Calculated properties

Compound; Case; Theory; Remark; Result
the aqueous equilibrium [Pd(NO3)(H2O)3]⁺ + NO3⁻ ⇌ [Pd(NO3)2(H2O)2] + H2O; ligand, in any protonation state: nitrate; ωB97M-V/C-PCM//B3LYP-D4 with no outer waters; the same calculation in ωB97M-V/SMD missed its lab check; log K for binding at 25 °C 5.8
conversion of aqueous [Au(C2H5NO2)(OH)(H2O)2]²⁺ to [Au(C2H4NO2)2]⁺ with uptake of one C2H4NO2⁻ and loss of 3 H2O; ligand, in any protonation state: glycinate; ωB97M-V/SMD//B3LYP-D4 with no outer waters; "this method missed its lab check; the method's mean absolute error on like measurements is 9.3 log units"; "log K for binding at 25 °C 35.4; ΔG° of reaction at 25 °C -201.8 kJ/mol"
complex formation step Ag(C3H4N2)(OH) + C3H3N2⁻ ⇄ Ag(C3H3N2)2⁻ + H2O in aqueous medium; ligand, in any protonation state: imidazole; ωB97M-V/SMD//B3LYP-D4 with 12 explicit outer waters; "this method missed its lab check; the method's mean absolute error on like measurements is 2.5 log units"; "log K for binding at 25 °C 5.1; ΔG° of reaction at 25 °C -29.1 kJ/mol"
reaction [Ce(C2O4)(H2O)6]²⁺ + C2O4²⁻ ⇌ [Ce(C2O4)2(H2O)5] + H2O in aqueous solution; ligand, in any protonation state: oxalate; LC-ωPBE-D3(BJ)/SMD//B3LYP-D4 with no outer waters; "the same calculation in ωB97M-V/SMD missed its lab check; the method's mean absolute error on like measurements is 10.4 log units"; log K for binding at 25 °C 18.4
aqueous equilibrium [Bi(C2H5NO2)(OH)(H2O)3]²⁺ + C2H4NO2⁻ ⇌ [Bi(C2H4NO2)2(H2O)4]⁺; ligand, in any protonation state: glycinate; ωB97M-V/SMD//B3LYP-D4 with 12 explicit outer waters; "this method missed its lab check; the method's mean absolute error on like measurements is 2.5 log units"; "log K for binding at 25 °C 8.4; ΔG° of reaction at 25 °C -48.2 kJ/mol"
the aqueous equilibrium [Cu(H2O)4]⁺ + C6H18N4 ⇌ [Cu(C6H18N4)]⁺ + 4 H2O; ligand, in any protonation state: triethylenetetramine; LC-ωPBE-D3(BJ)/SMD//B3LYP-D4 with no outer waters; "the same calculation in ωB97M-V/SMD missed its lab check; the method's mean absolute error on like measurements is 10.4 log units"; log K for binding at 25 °C 27.6
the aqueous equilibrium [Zn(NH2OH)2(H2O)4]²⁺ + NH2OH ⇌ [Zn(NH2OH)3(H2O)3]²⁺ + H2O; ligand, in any protonation state: hydroxylamine; r2SCAN-D4/SMD//B3LYP-D4 with no outer waters; "the same calculation in ωB97M-V/SMD missed its lab check; the method's mean absolute error on like measurements is 10.1 log units; a structure keeps a stray imaginary mode"; log K for binding at 25 °C 1.7
the aqueous equilibrium [Ir(H2O)6]³⁺ + C3H3N2⁻ ⇌ [Ir(C3H4N2)(OH)(H2O)4]²⁺ + H2O; ligand, in any protonation state: imidazole; DLPNO-CCSD(T)/CBS//B3LYP-D4 plus ωB97M-V/SMD solvation with no outer waters; "the same calculation in ωB97M-V/SMD missed its lab check; the method's mean absolute error on like measurements is 9.5 log units"; log K for binding at 25 °C 36.3
aqueous equilibrium [Ni(C2H4NO2)2(H2O)2] + C2H4NO2⁻ ⇌ [Ni(C2H4NO2)3]⁻ + 2 H2O; ligand, in any protonation state: glycinate; LC-ωPBE-D3(BJ)/SMD//B3LYP-D4 with no outer waters; "the same calculation in ωB97M-V/SMD missed its lab check; the method's mean absolute error on like measurements is 10.4 log units"; log K for binding at 25 °C 11.0
conversion of aqueous [VO(H2O)5]²⁺ to [VO(C2H4NO2)(H2O)3]⁺ with uptake of one C2H4NO2⁻ and loss of 2 H2O; ligand, in any protonation state: glycinate; PBE0-D3(BJ)/SMD//B3LYP-D4 with no outer waters; "the same calculation in ωB97M-V/SMD missed its lab check; the method's mean absolute error on like measurements is 10.0 log units"; log K for binding at 25 °C 20.8
reaction [CuI(H2O)3] + I⁻ ⇌ [CuI2(H2O)]⁻ + 2 H2O in aqueous solution; -; ωB97M-V/C-PCM//B3LYP-D4 with no outer waters; the same calculation in ωB97M-V/SMD missed its lab check; log K for binding at 25 °C 6.0
formation of [Ni(C2H8N2)3]²⁺ from [Ni(C2H8N2)2(H2O)2]²⁺ and C2H8N2 with release of 2 H2O in aqueous solution; ligand, in any protonation state: ethylenediamine; r2SCAN-D4/SMD//B3LYP-D4 with 12 explicit outer waters; "the same calculation in ωB97M-V/SMD missed its lab check; the method's mean absolute error on like measurements is 2.9 log units; a structure keeps a stray imaginary mode"; log K for binding at 25 °C 2.3